Be4O7Sb (space group F-43m, No. 216) by Meep, on r2SCAN → wire-grid extinction ratio at 365 nm 0.2 dB, wire-grid transmittance at 365 nm 95 %
Ir2PtSb3TaY2 (space group I-4m2, No. 119) by Meep, on r2SCAN with the gap of HSE06 → wire-grid extinction ratio at 365 nm 45.6 dB, wire-grid transmittance at 365 nm 61 %
CaCu2O4 (space group I41/a, No. 88), gap: HSE06, wavelength: 365, period: 100, width: 30, height: 150 by Meep, on r2SCAN with the gap of HSE06 → wire-grid extinction ratio at 365 nm 15.5 dB, wire-grid transmittance at 365 nm 75 %
RuSi2Zr6 (space group P-62m, No. 189) by Meep, on r2SCAN → wire-grid extinction ratio at 365 nm 31.5 dB, wire-grid transmittance at 365 nm 66 %
Ag4AuCu3Li16Sb8 (space group P-4m2, No. 115) by Meep, on r2SCAN+rVV10 with the gap of HSE06 → wire-grid extinction ratio at 365 nm 54.2 dB, wire-grid transmittance at 365 nm 58 %
Ca3Ge4Th (space group Pmm2, No. 25) by Meep, on r2SCAN → wire-grid extinction ratio at 365 nm 32.5 dB, wire-grid transmittance at 365 nm 65 %
Si6Ta2W (space group I4/mmm, No. 139) by Meep, on r2SCAN+rVV10 → wire-grid extinction ratio at 365 nm 51.1 dB, wire-grid transmittance at 365 nm 59 %
TiWSi4 (space group P4/mmm) by Meep, on r2SCAN → wire-grid extinction ratio at 365 nm 45.1 dB, wire-grid transmittance at 365 nm 61 %
Sc4Hf2Tc3Al3 (space group P4/mmm) by Meep, on r2SCAN → wire-grid extinction ratio at 365 nm 35.7 dB, wire-grid transmittance at 365 nm 65 %
GaGe2Hf4Ni4Sb (space group I-42m, No. 121) by Meep, on r2SCAN with the gap of HSE06 → wire-grid extinction ratio at 365 nm 55.2 dB, wire-grid transmittance at 365 nm 56 %
InGaSb2 (space group I-42d), gap: own, wavelength: 365, period: 100, width: 30, height: 150 by Meep, on r2SCAN with the gap of VASP's r2SCAN → wire-grid extinction ratio at 365 nm 57.3 dB, wire-grid transmittance at 365 nm 58 %
Re3ON (space group P63mc) by Meep, on r2SCAN → wire-grid extinction ratio at 365 nm 46.3 dB, wire-grid transmittance at 365 nm 60 %
AsBi4Si23W12 (space group P4/nmm, No. 129) by Meep, on r2SCAN → wire-grid extinction ratio at 365 nm 47.8 dB, wire-grid transmittance at 365 nm 60 %
AlReSi (space group I4mm, No. 107) by Meep, on r2SCAN with the gap of HSE06 → wire-grid extinction ratio at 365 nm 21.9 dB, wire-grid transmittance at 365 nm 48 %
Sc3Os3Ge2B (space group P-62m) by Meep, on r2SCAN → wire-grid extinction ratio at 365 nm 50.1 dB, wire-grid transmittance at 365 nm 60 %
Gd3OSc (space group Pm-3m, No. 221) by Meep, on r2SCAN → wire-grid extinction ratio at 365 nm 19.0 dB, wire-grid transmittance at 365 nm 63 %
Dy2Ni2PbSb (space group P-4m2, No. 115) by Meep, on r2SCAN → wire-grid extinction ratio at 365 nm 29.0 dB, wire-grid transmittance at 365 nm 65 %
rock-salt MnN (space group Fm-3m) by Meep, on r2SCAN → wire-grid extinction ratio at 365 nm 17.8 dB, wire-grid transmittance at 365 nm 63 %
Ca3Mg2Al4Si4P2 (space group C2/m) by Meep, on r2SCAN → wire-grid extinction ratio at 365 nm 48.5 dB, wire-grid transmittance at 365 nm 60 %
Al3Bi4In (space group I-42m, No. 121) by Meep, on r2SCAN → wire-grid extinction ratio at 365 nm 52.4 dB, wire-grid transmittance at 365 nm 58 %
Ca3Si4Sr (space group Pmm2, No. 25) by Meep, on r2SCAN → wire-grid extinction ratio at 365 nm 31.6 dB, wire-grid transmittance at 365 nm 65 %
Re8CuSi5 (space group P4/mmm) by Meep, on r2SCAN → wire-grid extinction ratio at 365 nm 43.8 dB, wire-grid transmittance at 365 nm 63 %
Ir5Rh3S2Sb8Se6 (space group P1, No. 1) by Meep, on r2SCAN with the gap of HSE06 → wire-grid extinction ratio at 365 nm 56.6 dB, wire-grid transmittance at 365 nm 57 %
Li4Ag2BiSb (space group P-4m2) by Meep, on r2SCAN+rVV10 → wire-grid extinction ratio at 365 nm 48.9 dB, wire-grid transmittance at 365 nm 59 %
half-Heusler BiCoHf (space group F-43m, No. 216) by Meep, on r2SCAN with the gap of HSE06 → wire-grid extinction ratio at 365 nm 51.5 dB, wire-grid transmittance at 365 nm 56 %
B2IrLaRu (space group F222, No. 22) by Meep, on r2SCAN → wire-grid extinction ratio at 365 nm 33.6 dB, wire-grid transmittance at 365 nm 64 %
BaCu2O4 (space group I41/a, No. 88), gap: HSE06, wavelength: 365, period: 100, width: 30, height: 150 by Meep, on r2SCAN with the gap of HSE06 → wire-grid extinction ratio at 365 nm 15.3 dB, wire-grid transmittance at 365 nm 74 %
Si4TaW (space group P4/mmm, No. 123) by Meep, on r2SCAN+rVV10 → wire-grid extinction ratio at 365 nm 60.2 dB, wire-grid transmittance at 365 nm 58 %
RuAsSe (space group P21/c), gap: HSE06, wavelength: 365, period: 100, width: 30, height: 150 by an index that was given by hand (remark: with an index that was given by hand) → wire-grid extinction ratio at 365 nm 61.6 dB, wire-grid transmittance at 365 nm 57 %, film's refractive index n at 365 nm 4.06, film's extinction coefficient k at 365 nm 2.55
AsRhSe (space group P213, No. 198) by Meep, on r2SCAN+rVV10 with the gap of HSE06 → wire-grid extinction ratio at 365 nm 49.5 dB, wire-grid transmittance at 365 nm 59 %
AsIn4Se3 (space group Pm-3m, No. 221) by Meep, on r2SCAN → wire-grid extinction ratio at 365 nm 35.3 dB, wire-grid transmittance at 365 nm 65 %
PbTh2O2 (space group I4/mmm) by Meep, on r2SCAN → wire-grid extinction ratio at 365 nm 25.8 dB, wire-grid transmittance at 365 nm 65 %